Computed values

| Compound | Symmetry | Theory | Result |
|---|---|---|---|
| hexagonal Na₃Ca₃GaP₄ | P6₃mc, #186 | r2SCAN shifted to the HSE06 gap | static refractive index n(0) 2.63; electronic dielectric constant 6.91; 589 nm refractive index 2.94; long-wavelength birefringence 0.038; birefringence at 589 nm 0.039; direct optical absorption onset E_onset at 1 μm⁻¹ 1.81 eV |
| Li3VO4·8H2O | Pc | r2SCAN+rVV10 shifted to the HSE06 gap | static refractive index n(0) 1.57; electronic dielectric constant 2.45; 589 nm refractive index 1.59; long-wavelength birefringence 0.012; birefringence at 589 nm 0.012; Vd 40 |